crystal, space group, case, functional, "bond length H-Se (at the defect, 64-site cell, one k-point) [Å]"
zinc-blende ZnSe, F-43m, "vacancy of Zn next to interstitial H, charge -1, C3v symmetry", HSE06 at r2SCAN's lattice, 1.478